{"compound": "CoNi3Si8", "space_group": "Cmmm", "system": "+3% uniaxial strain along [001], other dimensions held", "method": "MACE-MPA-0 (machine-learned potential)", "ΔE vs. the undeformed cell [meV/atom]": 8.964, "applied uniaxial stress (σ > 0 for tension) [GPa]": 6.866}
{"compound": "NaNbO3", "space_group": "R3m", "system": "-1.5% biaxial strain in the (0001) plane", "method": "PBE+D3(BJ)-ATM+SOC", "ΔE vs. the undeformed cell [meV/atom]": 4.714, "mean biaxial stress (tension positive) [GPa]": -4.098}
{"compound": "LiCuVO4", "space_group": "Imma", "system": "-4.5% biaxial strain in the (010) plane, other dimensions held", "method": "MACE-MPA-0 (machine-learned potential)", "ΔE vs. the undeformed cell [meV/atom]": 28.14, "mean biaxial stress (tension positive) [GPa]": -10.49}
{"compound": "Mg3Zn5O8", "space_group": "Imm2", "system": "+1.5% biaxial strain in the (010) plane", "method": "CHGNet 0.3.0+D3(BJ) (machine-learned potential)", "ΔE vs. the undeformed cell [meV/atom]": 2.756, "mean biaxial stress (tension positive) [GPa]": 2.356}
{"compound": "Ge6SSe2Te3", "space_group": "C2", "system": "-0.5% biaxial strain in the (001) plane", "method": "MACE-MPA-0 (machine-learned potential)", "ΔE vs. the undeformed cell [meV/atom]": 0.170, "mean biaxial stress (tension positive) [GPa]": -0.214}
{"compound": "NbMoN2", "space_group": "P-3m1", "system": "+3% uniaxial strain along [0001]", "method": "MACE-MPA-0 (machine-learned potential)", "ΔE vs. the undeformed cell [meV/atom]": 21.86, "applied uniaxial stress (σ > 0 for tension) [GPa]": 22.27}
{"compound": "Ta2O5", "space_group": "Cmmm", "system": "+0.8% biaxial strain in the (001) plane", "method": "MACE-MPA-0+D3(BJ) (machine-learned potential)", "ΔE vs. the undeformed cell [meV/atom]": 2.866, "mean biaxial stress (tension positive) [GPa]": 4.005}
{"compound": "rutile TiO2", "system": "+1.5% biaxial strain in the (001) plane", "method": "DFT-PBEsol", "ΔE vs. the undeformed cell [meV/atom]": 5.137, "mean biaxial stress (tension positive) [GPa]": 5.196}
{"compound": "Zr2TaNb2N5", "space_group": "Imm2", "system": "+1% uniaxial strain along [100]", "method": "DFT-r2SCAN", "remark": "doubtful", "ΔE vs. the undeformed cell [meV/atom]": 0.988}
{"compound": "HfZr2Nb2O10", "space_group": "R-3m", "system": "-2% biaxial strain in the (0001) plane", "method": "SevenNet-0 (machine-learned potential)", "ΔE vs. the undeformed cell [meV/atom]": 6.819, "mean biaxial stress (tension positive) [GPa]": -4.994}
{"compound": "B20 NiSi", "system": "+1.2% uniaxial strain along [111]", "method": "MACE-MPA-0 (machine-learned potential)", "ΔE vs. the undeformed cell [meV/atom]": 0.887, "applied uniaxial stress (σ > 0 for tension) [GPa]": 2.093}
{"compound": "ordered Ge0.25Si0.75O2", "space_group": "P2/m", "system": "+3% uniaxial strain along [100], other dimensions held", "method": "rigid-ion Morse (force field)", "ΔE vs. the undeformed cell [meV/atom]": 10.27, "applied uniaxial stress (σ > 0 for tension) [GPa]": 12.23}
{"compound": "MgZn2O3", "space_group": "C2/m", "system": "+0.75% biaxial strain in the (001) plane", "method": "MACE-MPA-0 (machine-learned potential)", "ΔE vs. the undeformed cell [meV/atom]": 1.146, "mean biaxial stress (tension positive) [GPa]": 2.416}
{"compound": "ordered Sb2Te0.75Se2.25", "space_group": "Pm", "system": "-0.5% uniaxial strain along [010]", "method": "PBE+D3(BJ)", "ΔE vs. the undeformed cell [meV/atom]": 0.138, "applied uniaxial stress (σ > 0 for tension) [GPa]": -0.305}
{"compound": "Cd3SeTe2", "space_group": "P3m1", "system": "+1% uniaxial strain along [1-100], other dimensions held", "method": "DFT-PBE", "ΔE vs. the undeformed cell [meV/atom]": 0.410, "applied uniaxial stress (σ > 0 for tension) [GPa]": 0.584}
{"compound": "ordered HfSSe0.5Te0.5", "system": "ultrathin sheet, -1.2% biaxial strain in its plane", "method": "DFT-PBEsol", "ΔE vs. the undeformed cell [meV/atom]": 3.208, "avg. in-plane σ_2D (tension > 0) [N/m]": -0.963}
{"compound": "rubidium-intercalated graphite (RbC8)", "system": "+1.2% uniaxial strain along [010]", "method": "PET-OMAD-S (machine-learned potential)", "ΔE vs. the undeformed cell [meV/atom]": 3.395, "applied uniaxial stress (σ > 0 for tension) [GPa]": 6.840}
{"compound": "SnCO4", "space_group": "Cc", "system": "+1% biaxial strain in the (001) plane", "method": "PET-MAD-S 1.6+D3(BJ) (machine-learned potential)", "ΔE vs. the undeformed cell [meV/atom]": 0.844, "mean biaxial stress (tension positive) [GPa]": 1.135}
{"compound": "ordered Ta0.25Nb0.75P", "space_group": "Pmm2", "system": "+1.2% biaxial strain in the (010) plane", "method": "DFT-PBEsol", "ΔE vs. the undeformed cell [meV/atom]": 4.371, "mean biaxial stress (tension positive) [GPa]": 3.837}
{"compound": "Ag2CO3", "space_group": "P21/m", "system": "-2.4% uniaxial strain along [010]", "method": "WC", "ΔE vs. the undeformed cell [meV/atom]": 2.175, "applied uniaxial stress (σ > 0 for tension) [GPa]": -2.402}
{"compound": "Bi5Sb3", "space_group": "R3m", "system": "+1.6% uniaxial strain along [11-20], other dimensions held", "method": "r²SCAN+D4", "ΔE vs. the undeformed cell [meV/atom]": 2.047, "applied uniaxial stress (σ > 0 for tension) [GPa]": 1.260}
{"compound": "Fe2Co3Pt3", "space_group": "P-4m2", "system": "+2.4% uniaxial strain along [001]", "method": "MACE-MPA-0 (machine-learned potential)", "ΔE vs. the undeformed cell [meV/atom]": 4.394, "applied uniaxial stress (σ > 0 for tension) [GPa]": 4.555}
{"compound": "V2RuCoSi2", "space_group": "R-3m", "system": "-1.5% biaxial strain in the (0001) plane", "method": "SevenNet-0 (machine-learned potential)", "ΔE vs. the undeformed cell [meV/atom]": 3.054, "mean biaxial stress (tension positive) [GPa]": -1.920}
{"compound": "TiWCo6", "space_group": "P4/mmm", "system": "+2.25% biaxial strain in the (001) plane", "method": "EAM (force field)", "ΔE vs. the undeformed cell [meV/atom]": 0.194, "mean biaxial stress (tension positive) [GPa]": -0.198}